Simulation summary

Formula, Space group, Theory, Bulk modulus B [GPa]
Lu2GaAlO6, R3, r2SCAN meta-GGA, 164